DFT results

According to r2SCAN+rVV10, the Va(N)^× defect (site 2 of 2) in Ti5CN4 (space group I4/mmm) (50-atom cell) has a D(E) averaged from about 0.4 eV below to about 0.4 eV above EF of 0.377 states/eV per atom. According to r2SCAN+rVV10, the Au(Ni) defect in Co5NiS8 (space group F-43m) (1 in 4) has an energy of substitution of 1.34 eV.